Calculated properties

r²SCAN+rVV10 run on amorphous HfO2 with 6.7 OH/nm², reaction [C4H12NSi]* + Ru(tmm)(CO)3 → [C4H12NSi]Ru(tmm)(CO)2* + CO (Ru(tmm)(CO)3 = tricarbonyl(trimethylenemethane)ruthenium) at a full inhibitor layer of bis(dimethylamino)dimethylsilane (bound by SiMe2(NMe2)2 + H* → SiC4H12N* + C2H7N; 1.7 per nm²), 1.19 nm² cell (remark: not checked against measurements; an unconfirmed saddle; one patch of a glass that a learned potential made) finished: TS energy relative to separated reactants = 1.56 eV, energy barrier with respect to the adsorbed state = 2.10 eV